Simulation summary

B3LYP-D4/C-PCM with no outer waters gives [SiF4(H2O)2]⁰(aq) (octahedral, singlet) a O-H bond length of the most positive H of 0.974 Å, a zero-point energy of 165.5 kJ/mol and a coordination number of Si of 6. B3LYP-D4/C-PCM with no outer waters predicts that aqueous [PtCl4(OH)2]²⁻ (octahedral, singlet) has a O-H bond length of the most positive H of 0.970 Å, a zero-point energy of 81.1 kJ/mol and a coordination number of Pt of 6. B3LYP-D4/C-PCM with no outer waters gives aqueous [Cu(C4H4O6)(H2O)2]⁻ (roughly seesaw, singlet, ligand bound by 2 alcohol OH, protonated at coordinated alcohol O ×2; ligand, in any protonation state: L-tartrate) a O-H bond length of the most positive H of 0.970 Å, a zero-point energy of 370.3 kJ/mol and a coordination number of Cu of 4. B3LYP-D4/C-PCM with no outer waters predicts that [GeF(OH)3(H2O)]⁰(aq) (trigonal bipyramidal, singlet) has a O-H bond length of the most positive H of 0.973 Å, a zero-point energy of 177.9 kJ/mol and a coordination number of Ge of 5. B3LYP-D4/C-PCM with no outer waters predicts that aqueous-phase [Sc(H2O)7]3+ (capped octahedral, singlet) has a O-H bond length of the most positive H of 0.972 Å, a zero-point energy of 456.4 kJ/mol and a coordination number of Sc of 7. B3LYP-D4/C-PCM with no outer waters predicts that [Ni(HO2)(OH)(H2O)4]⁰(aq) (octahedral, triplet, ligand bound by 1 O, protonated at O; ligand, in any protonation state: peroxide) has a O-H bond length of the most positive H of 0.971 Å, a zero-point energy of 333.8 kJ/mol and a coordination number of Ni of 6. B3LYP-D4/C-PCM with no outer waters gives [B(C6H6O7)(OH)(H2O)]⁰(aq) (tetrahedral, singlet, ligand bound by 1 alcohol O and 1 carboxyl O, protonated at carboxyl O ×2; ligand, in any protonation state: citrate) a O-H bond length of the most positive H of 0.974 Å, a zero-point energy of 463.7 kJ/mol and a coordination number of B of 4. B3LYP-D4/C-PCM with no outer waters gives [FeF3(OH)(H2O)2]- (solvent: water) (distorted octahedral, sextet) a O-H bond length of the most positive H of 0.971 Å, a zero-point energy of 171.9 kJ/mol and a coordination number of Fe of 6. B3LYP-D4/C-PCM with no outer waters predicts that the [Pd(NH3)2(H2O)2]²⁺ complex in water (square planar, singlet) has a O-H bond length of the most positive H of 0.974 Å, a zero-point energy of 340.9 kJ/mol and a coordination number of Pd of 4. B3LYP-D4/C-PCM with no outer waters predicts that aqueous [Cr(NO3)(H2O)5]²⁺ (octahedral, quartet, ligand bound by 1 O; ligand, in any protonation state: nitrate) has a O-H bond length of the most positive H of 0.974 Å, a zero-point energy of 377.3 kJ/mol and a coordination number of Cr of 6. B3LYP-D4/C-PCM with no outer waters gives [NbCl5(H2O)]⁰(aq) (octahedral, singlet) a O-H bond length of the most positive H of 0.973 Å, a zero-point energy of 80.6 kJ/mol and a coordination number of Nb of 6. B3LYP-D4/C-PCM with no outer waters gives [WO(OH)3(H2O)2]⁰(aq) (distorted octahedral, doublet) a O-H bond length of the most positive H of 0.973 Å, a zero-point energy of 240.3 kJ/mol and a coordination number of W of 6. B3LYP-D4/C-PCM with no outer waters gives [Zn(NO3)2(H2O)4]⁰(aq) (octahedral, singlet, ligand bound by 2 O; ligand, in any protonation state: nitrate) a O-H bond length of the most positive H of 0.971 Å, a zero-point energy of 342.0 kJ/mol and a coordination number of Zn of 6. B3LYP-D4/C-PCM with no outer waters predicts that the aqueous species Cr(HO2)2(H2O)4⁺ (octahedral, quartet, ligand bound by 2 O, protonated at O ×2; ligand, in any protonation state: peroxide) has a O-H bond length of the most positive H of 0.973 Å, a zero-point energy of 354.1 kJ/mol and a coordination number of Cr of 6. B3LYP-D4/C-PCM with no outer waters predicts that the [Pb(C3H4N2)(H2O)4]²⁺ complex in water (roughly square pyramidal, singlet, ligand bound by 1 ring N, protonated at ring N; ligand, in any protonation state: pyrazole) has a O-H bond length of the most positive H of 0.972 Å, a zero-point energy of 439.1 kJ/mol and a coordination number of Pb of 5. B3LYP-D4/C-PCM with no outer waters gives the [Fe(C2H3N3)(OH)(H2O)4]²⁺ complex in water (octahedral, sextet, ligand bound by 1 ring N, protonated at ring N; ligand, in any protonation state: 1,2,4-triazole) a O-H bond length of the most positive H of 0.972 Å, a zero-point energy of 453.9 kJ/mol and a coordination number of Fe of 6.